DFT results

Crystal  Symmetry  Case  Functional  Total magnetic moment per atom [Bohr magnetons per atom]
tetragonal Ba₂CuFeO₃S  P4/nmm  -2.4% biaxial strain parallel to (100)  mBEEF  0.62